DFT results

| Crystal | Symmetry | Case | Theory | Result |
|---|---|---|---|---|
| SnGe4C | Cm, no. 8 | In-on-Ge substitution (next to 1 C), 12.5% In | LAK | D(E) averaged from about 0.4 eV below to about 0.4 eV above EF 0.143 states/eV per atom |
| VW2CN2 | P-6m2, no. 187 | Mo-on-W substitution, 1 in 8 | PET-OMat-S (machine-learned potential) | ΔE_sub -0.2 eV |